Computed values

| compound | space group | functional | formation energy [eV per atom] | experimental value |
|---|---|---|---|---|
| Sc<sub>5</sub>Ir<sub>3</sub> | P6<sub>3</sub>/mcm, No. 193 | DFT (PBEsol) | -0.79 | - |
| Ag3VS4 | Pmn21 | r2SCAN+rVV10 | -0.47 | - |
| BeSn<sub>2</sub>Si<sub>2</sub>O<sub>7</sub> | P-42<sub>1</sub>m, No. 113 | r2SCAN meta-GGA | -2.38 | - |
| B<sub>3</sub>SeS<sub>2</sub> | C2/m, No. 12 | HSE06 hybrid DFT | -0.39 | - |
| Pd6TlBi11 | Cm | r2SCAN meta-GGA | -0.19 | - |
| Zn<sub>2</sub>V<sub>2</sub>O<sub>7</sub> | P2<sub>1</sub>/c, No. 14 | r2SCAN meta-GGA | -2.23 | - |
| Nb<sub>7</sub>Mo<sub>4</sub>ReO<sub>32</sub> | P1, No. 1 | HSE06 hybrid DFT | -2.32 | - |
| Hf<sub>2</sub>Ge<sub>2</sub>H | Amm2, No. 38 | r2SCAN meta-GGA | -0.44 | - |
| Na<sub>3</sub>Zn<sub>4</sub>InF<sub>12</sub> | Pm, No. 6 | r2SCAN+rVV10 | -2.65 | - |
| NiTi<sub>2</sub>Te<sub>4</sub> | P2<sub>1</sub>/m, No. 11 | r2SCAN meta-GGA | -0.64 | - |
| Co<sub>16</sub>Al<sub>14</sub>SiB | Cmmm, No. 65 | r2SCAN meta-GGA | -0.47 | - |
| La | Fm-3m | DFT (PBEsol) | 0.06 | - |
| ZnAl2O4 | R3m | HSE06 hybrid DFT | -2.75 | ZnAl2O4 (Fd-3m): formation enthalpy -2071 kJ/mol (298 K) |
| RhPt<sub>5</sub>Cu<sub>2</sub>Al<sub>2</sub> | Amm2, No. 38 | r2SCAN meta-GGA | -0.59 | - |
| SrCaCdF<sub>6</sub> | P4/nmm, No. 129 | r2SCAN meta-GGA | -3.65 | - |
| Fe<sub>3</sub>Al<sub>2</sub>Si<sub>3</sub> | P-1, No. 2 | r2SCAN meta-GGA | -0.29 | - |
| Mg2ZnO3 | C2/m | r2SCAN+rVV10 | -2.55 | - |
| HfZn<sub>2</sub>Al | P4/mmm, No. 123 | r2SCAN meta-GGA | -0.36 | - |
| W<sub>8</sub>Ir<sub>2</sub>PtC<sub>7</sub> | P-6m2, No. 187 | r2SCAN meta-GGA | -0.15 | - |
| Na<sub>2</sub>Ho<sub>3</sub>Ir<sub>4</sub>Sn<sub>4</sub>Si<sub>6</sub> | P4/mbm, No. 127 | DFT (PBEsol) | -0.52 | - |
| Cu2WO4 | Pbcn | r2SCAN meta-GGA | -1.52 | - |
| As2Cs2CuGa | Ibam, #72 | r2SCAN+rVV10 | -0.47 | - |
| TeO3 | Pnma | r2SCAN meta-GGA | -0.95 | TeO3 (R-3c): formation enthalpy -348 kJ/mol, or -0.902 eV/atom (298 K) |
| MnSi<sub>2</sub> | P4/mmm, No. 123 | r2SCAN meta-GGA | -0.19 | - |